Formula, Symmetry, Functional, Result
monoclinic Mn3(PO4)2, "P21/c, #14", r²SCAN+U, nearest neighbours (P–O) 1.53 Å; nearest neighbours (Mn–O) 2.10 Å
orthorhombic ordered Sr0.5Ca0.5Zn, "Pmc21, #26", DFT (r2SCAN), nearest neighbours (Zn–Zn) 2.55 Å; nearest neighbours (Ca–Zn) 3.15 Å; nearest neighbours (Sr–Zn) 3.29 Å
orthorhombic TiCuB, "Cmcm, #63", DFT (r2SCAN), nearest neighbours (B–B) 1.75 Å; nearest neighbours (Cu–B) 2.26 Å; nearest neighbours (Ti–B) 2.33 Å
Y2RhAg, P4/mmm, DFT (r2SCAN), nearest neighbours (Y–Rh) 2.97 Å; nearest neighbours (Y–Ag) 3.14 Å
NbV4N2, C2/m, DFT (r2SCAN), nearest neighbours (V–N) 1.97 Å; nearest neighbours (Nb–V) 2.77 Å
BiBO3, R3m, DFT (r2SCAN), nearest neighbours (B–O) 1.37 Å; nearest neighbours (Bi–O) 2.18 Å
tetragonal Rb2TeI2Br4, "I4/m, #87", r²SCAN+rVV10, nearest neighbours (Te–Br) 2.72 Å; nearest neighbours (Te–I) 2.94 Å; nearest neighbours (Rb–Br) 3.58 Å
Pr7AlBr12, R-3, r²SCAN+rVV10, nearest neighbours (Pr–Al) 2.89 Å; nearest neighbours (Pr–Br) 2.98 Å
monoclinic Pt2GeBi3, "Pm, #6", r²SCAN+rVV10, nearest neighbours (Pt–Ge) 2.51 Å; nearest neighbours (Pt–Bi) 2.71 Å
orthorhombic Mg2Hg, "Pnma, #62", DFT (r2SCAN), nearest neighbours (Mg–Hg) 2.86 Å
tetragonal Mg5Pd4Ga, "P4/mmm, #123", DFT (r2SCAN), nearest neighbours (Mg–Pd) 2.72 Å; nearest neighbours (Mg–Ga) 2.86 Å
monoclinic K2U2SnSe6, "C2/m, #12", r²SCAN+rVV10, nearest neighbours (U–Se) 2.84 Å; nearest neighbours (Sn–Se) 3.00 Å; nearest neighbours (K–Se) 3.30 Å